First-principles data

tetragonal Pd6SnSbTe (space group I4mm, #107); r2SCAN meta-GGA; product of resistivity and electron mean free path along the least favourable axis 58.1 ×10⁻¹⁶ Ω m²
orthorhombic Sc3SbTe2 (space group Immm, #71); r2SCAN+rVV10; product of resistivity and electron mean free path along the least favourable axis 18.2 ×10⁻¹⁶ Ω m²
Ti2FeAl (space group P4/mmm); r2SCAN meta-GGA; product of resistivity and electron mean free path along the least favourable axis 24.7 ×10⁻¹⁶ Ω m²; spin polarization of the current 10 %
orthorhombic MgPd6Cu5 (space group Immm, #71); r2SCAN meta-GGA; product of resistivity and electron mean free path along the least favourable axis 14.0 ×10⁻¹⁶ Ω m²
rhombohedral MgCu8In3 (space group R3m, #160); r2SCAN meta-GGA; product of resistivity and electron mean free path along the least favourable axis 10.9 ×10⁻¹⁶ Ω m²
monoclinic Y2W2C3 (space group C2/m, #12); r2SCAN meta-GGA; product of resistivity and electron mean free path along the least favourable axis 44.2 ×10⁻¹⁶ Ω m²
tetragonal LaNiSi3 (space group I4mm, #107); r2SCAN meta-GGA; product of resistivity and electron mean free path along the least favourable axis 52.4 ×10⁻¹⁶ Ω m²
tetragonal Ca2Ir2GeSi (space group P4mm, #99); r2SCAN meta-GGA; product of resistivity and electron mean free path along the least favourable axis 19.6 ×10⁻¹⁶ Ω m²
monoclinic Ba4PdAu (space group C2/c, #15); r2SCAN+rVV10; product of resistivity and electron mean free path along the least favourable axis 40.0 ×10⁻¹⁶ Ω m²; spin polarization of the current 27 %
La6Rh3Cu (space group P21/m); r2SCAN meta-GGA; product of resistivity and electron mean free path along the least favourable axis 51.0 ×10⁻¹⁶ Ω m²
tetragonal TiVCu4Zn2 (space group P4/mmm, #123); r2SCAN meta-GGA; product of resistivity and electron mean free path along the least favourable axis 25.8 ×10⁻¹⁶ Ω m²
tetragonal Y2Pd4Ga3Al (space group P-4m2, #115); r2SCAN meta-GGA; product of resistivity and electron mean free path along the least favourable axis 30.2 ×10⁻¹⁶ Ω m²
rhombohedral PaHTeBr (space group R3m, #160); r2SCAN+rVV10; product of resistivity and electron mean free path along the least favourable axis 266 ×10⁻¹⁶ Ω m²; spin polarization of the current 100 %
tetragonal Sr2Au3Zn4Ga (space group P-4m2, #115); r2SCAN meta-GGA; product of resistivity and electron mean free path along the least favourable axis 32.2 ×10⁻¹⁶ Ω m²
TiNi12Zn3 (space group P4/mmm); r2SCAN meta-GGA; product of resistivity and electron mean free path along the least favourable axis 28.7 ×10⁻¹⁶ Ω m²; spin polarization of the current 12 %
tetragonal CuAg2Au (space group P4mm, #99); r2SCAN meta-GGA; product of resistivity and electron mean free path along the least favourable axis 10.3 ×10⁻¹⁶ Ω m²